DFT results

According to r²SCAN on HSE06 geometries, a Cr dopant on an Al site in alpha-Al2O3 (charge -1, spin 2, about C1 symmetry, nucleus: O with 3 Al at 1.80 to 1.92 Å and 1 Cr at 2.20 Å, 2.2 Å from the atom with the most spin) has a quadrupolar coupling constant χ of oxygen-17 of 2.69 MHz and a net unpaired spin inside the atomic Voronoi polyhedron of 0.058 electrons. According to r²SCAN on HSE06 geometries, a Cd dopant on a Hf site in monoclinic HfO2 (charge -1, spin 1/2, about C1 symmetry, nucleus: O with 2 Hf at 1.98 to 2.04 Å and 1 Cd at 2.15 Å, 2.76 Å from the atom with the most spin) (remark: this charge is never the stable one) has a quadrupolar coupling constant χ of oxygen-17 of -1.62 MHz and a net unpaired spin inside the atomic Voronoi polyhedron of 0.049 electrons. At the r²SCAN on HSE06 geometries level, Co on Zr's site in monoclinic ZrO2 (P21/c) (charge -1, spin 2, about C1 symmetry, nucleus: O with 1 Co at 1.89 Å and 2 Zr at 2.06 to 2.16 Å, 1.89 Å from the atom with the most spin) shows a quadrupolar coupling constant χ of oxygen-17 of -2.17 MHz and a net unpaired spin inside the atomic Voronoi polyhedron of 0.235 electrons. According to PBEsol on HSE06 geometries, the Ti–Sc complex (Ti_{Hf}–Sc_{Hf}) in HfZrO4 (Pc) (polar orthorhombic phase, Hf and Zr in alternate (001) planes, charge 0, spin 1/2, about C1 symmetry, nucleus: O with 1 Hf at 2.02 Å, 1 Zr at 2.13 Å and 1 Sc at 2.16 Å, 2.71 Å from the atom with the most spin) (remark: a lower, rearranged state exists; the sign means little, as η is near 1) has a quadrupolar coupling constant χ of oxygen-17 of -0.58 MHz.